Calculated properties

| Compound | Space group | System | Method | Remark | Result |
|---|---|---|---|---|---|
| amorphous Cu$_{50}$Zr$_{50}$ with one added Al atom | - | relaxed from the largest voids, mean over sites | DFT (r2SCAN) | a learned potential made the glass | magnetic moment of Al (at the easiest hop's saddle) 0.0 μB; distance from Al to its nearest atom (at the easiest hop's saddle) 2.43 Å |
| titanium | P6$_{3}$/mmc | substitutional Al | DFT (r2SCAN) | - | magnetic moment of Al 0.0 μB; relaxation volume -2.3 Å³; shortest Al-Ti distance 2.85 Å |